DFT results

r2SCAN predicts that the (010) surface plane of K2PbSeTe (space group P21/m) (13.5 Å film) has a surface energy of 0.2 J/m2.
r2SCAN+rVV10 predicts that a nanosheet of YHBrI (space group P-3m1) (1 layer) has a hole mass (harmonic mean over directions) of 2.307 m_e.
LDA gives the (10-10) surface plane of Rh3Sn (space group P63/mmc) (4.8 Å film) (remark: doubtful: it includes the strain energy of another functional's geometry) a surface energy of 1.8 J/m2.
HSE06 predicts that a tungsten dopant on a hafnium site in Ca2HfIr3 (space group P63/mmc) (16.7% W) has a density of states within about 0.4 eV of the Fermi level of 0.458 states/eV per atom.
r2SCAN predicts that a gold dopant on a titanium site in Ti3AlC (space group C2/m) (1 in 21) has a substitution energy of 2.3 eV.
r2SCAN gives an indium dopant on a manganese site in ScMnF5 (space group C2/c) (1 in 4) a net spin moment of the cell of 16 μB and a largest spin moment on one atom of 4.364 μB.
r2SCAN gives a cadmium dopant on a gallium site (5-fold site) in La2Au4ZnGa3 (space group P-4m2) (1 in 12) (remark: doubtful) a substitution energy of 0.6 eV.
HISS predicts that a nanosheet of YInSe3 (space group R3m) (1 layer) (remark: doubtful) has an electron affinity of 4.2 eV.
r2SCAN predicts that Fe4CoB2Si (space group Fmmm) has a density of states within about 0.4 eV of the Fermi level of 0.743 states/eV per atom, a spin polarisation near the Fermi level of -55.80 % and a largest spin moment on one atom of 2.324 μB.
r2SCAN predicts that La2Cr2C3 (space group C2/m) has a density of states within about 0.4 eV of the Fermi level of 0.642 states/eV per atom.
r2SCAN+SOC predicts that W substituting for Ti (site 2 of 2) in Ti3NbGe8 (space group C222) (1 in 6) has a density of states within about 0.4 eV of the Fermi level of 0.367 states/eV per atom.
DSH predicts that a neutral oxygen-site vacancy (site 3 of 4) in willemite-type Zn2GeO4 (42-atom cell) has a calculated widest gap near the Fermi level of 4.585 eV and a calculated gap between filled and empty levels of 4.585 eV. Measurements on undoped Zn2GeO4 (R-3) find a band gap of 4.9 eV (300 K).
optB86b-vdW gives the (100) surface plane of KLiZnTe2 (space group C2/m) (18.0 Å film) (remark: doubtful: it includes the strain energy of another functional's geometry) a surface energy of 0.4 J/m2.
PBEsol predicts that Sc3CuO (space group Cmcm) has a density of states within about 0.2 eV of the Fermi level of 0.874 states/eV per atom, a shear modulus (Hill average) of 55.56 GPa, a Young's modulus (Hill average) of 142.4 GPa, a Poisson's ratio (Hill average) of 0.282, a longitudinal speed of sound in a polycrystal of 6.329 km/s and a transverse speed of sound in a polycrystal of 3.489 km/s.
PBEsol+D3(BJ) predicts that the (100) surface plane of CeTeCl (space group P4/nmm) (6.6 Å film) (remark: doubtful) has a work function of 4.2 eV.
r2SCAN gives the (11-20) surface plane of In3GaAsSb3 (space group R3m) (11.2 Å film) an ionization potential of 4.8 eV.